DFT results

We ran r2SCAN on Co5Y8 (P2_1/c) and found that its bulk resistivity times mean free path along the axis where the product is largest is 122 ×10⁻¹⁶ Ω m².
We ran r²SCAN + spin-orbit coupling on C6H7Cl2N (P-1) and found that its valence-band spin-splitting energy is 0.00 meV, its VB spin-splitting coefficient α is 0.00 eV Å, its conduction-band spin splitting is 0.00 meV and its spin-splitting parameter α of the conduction band is 0.00 eV Å.